Calculated properties

When trigonal MgZn₅S₅Se [P3m1, #156] is calculated with r2SCAN meta-GGA, the mean electron mass is 0.19 m_e.
We ran r2SCAN meta-GGA on tetragonal zirconium germanate (ZrGeO₄) [I4₁/amd, #141] and found that its mean electron mass is 0.63 m_e.
We ran HSE06 hybrid DFT on Hg2Zn2Se3Te [C2] and found that its mean electron mass is 0.07 m_e.
We ran DFT (PBEsol) on monoclinic Sr₂HfZr₂O₈ [C2/m, #12] and found that its mean electron mass is 1.33 m_e.
We ran HSE06 hybrid DFT on RbAsSe3 [Immm] and found that its mean electron mass is 0.78 m_e.
When monoclinic strontium metavanadate (SrV₂O₆) [C2/m, #12] is calculated with mTASK (remark: doubtful), the mean electron mass is 2.09 m_e.
When orthorhombic GaAl₂B₂N₅ [Imm2, #44] is calculated with BEEF-vdW, the mean electron mass is 0.53 m_e.
We ran r2SCAN meta-GGA on monoclinic Au₂CaGeSe₂Te₂ [C2, #5] (remark: doubtful) and found that its mean electron mass is 0.66 m_e.
When tetragonal Al₅P₂AsBi₂ [I4̄m2, #119] is calculated with DFT-LDA, the mean electron mass is 0.20 m_e.
We ran r2SCAN meta-GGA on monoclinic Sr₂Ca₂Mg₂P₂BiSb [Cm, #8] and found that its mean electron mass is 0.34 m_e.
We ran DFT-LDA on rhombohedral CsInS₂ [R3̄m, #166] and found that its mean electron mass is 0.20 m_e.
When Ag2Ga2SeSTe2 [C2] is calculated with WC, the mean electron mass is 0.08 m_e.
We ran r2SCAN meta-GGA on tetragonal CaAg₂SnSe₄ [I4̄, #82] and found that its mean electron mass is 0.17 m_e.
We ran DFT-LDA on orthorhombic MgCdZn₂O₄ [Pmm2, #25] and found that its mean electron mass is 0.17 m_e.
We ran r2SCAN meta-GGA on ScTeH [P-6m2] (remark: doubtful) and found that its mean electron mass is 0.36 m_e.
When tetragonal Ca₄GeSe₅ [I4, #79] is calculated with vdW-DF2, the mean electron mass is 0.35 m_e.
When rhombohedral Li₂ScO₆Cl [R3̄, #148] is calculated with SCAN+rVV10, the mean electron mass is 1.13 m_e.
When monoclinic BiSbSTe₂ [Cm, #8] is calculated with DFT-LDA, the mean electron mass is 0.14 m_e.
We ran DFT (PBEsol) on hexagonal HfSiC₂ [P6₃mc, #186] and found that its mean electron mass is 0.31 m_e.
When CaCdO2 [P3121] is calculated with SCAN+rVV10, the mean electron mass is 0.38 m_e.
We ran DFT (PBEsol) on cubic GaNbF₆ [Fm3̄m, #225] (remark: doubtful) and found that its mean electron mass is 5.79 m_e.
We ran DFT (PBEsol) on MgZnCd3Te5 [P1] and found that its mean electron mass is 0.09 m_e.
When CaPbCl2I2 [P-1] is calculated with r2SCAN+rVV10, the mean electron mass is 0.67 m_e.
When trigonal Li₂TaNbO₄ [P3̄m1, #164] (2:2 superlattice) is calculated with WC, the mean electron mass is 2.27 m_e.
When Mg5S3Te2 [Imm2] is calculated with revTPSS, the mean electron mass is 0.23 m_e.
We ran optB86b-vdW on monoclinic NaRbBi₂S₄ [C2, #5] and found that its mean electron mass is 0.46 m_e.
We ran r2SCAN meta-GGA on tetragonal Li₂CaOS [P4/mmm, #123] and found that its mean electron mass is 0.46 m_e.
When orthorhombic CdHgSTe [Pmm2, #25] is calculated with HSE06 hybrid DFT, the mean electron mass is 0.06 m_e.
When monoclinic AgHg₂GaSe₂S₂ [Cm, #8] is calculated with HISS, the mean electron mass is 0.15 m_e.
We ran DFT (PBEsol) on monoclinic KNa₂PO₃S [Cm, #8] and found that its mean electron mass is 0.42 m_e.
When tetragonal LiBaOH [P4/nmm, #129] is calculated with DFT-LDA, the mean electron mass is 0.45 m_e.
When Al2Ge2O7 [C2/m] is calculated with DFT (PBEsol), the mean electron mass is 0.34 m_e.